{"compound": "Ge₂MoCrTe₆", "system": "free-standing 2D crystal, +2% uniaxial strain in its plane, at right angles to a shortest lattice vector, other dimensions held", "method": "rVV10", "electron affinity (EA) [eV]": 4.92}
{"compound": "trigonal In₂S₃", "space_group": "P-3m1", "method": "GW (G0W0@PBE)", "computed minimum vertical band gap [eV]": 1.707, "experimental value": "In2S3 (β, I41/amd): smallest direct gap 2.0 eV (300 K, optical)"}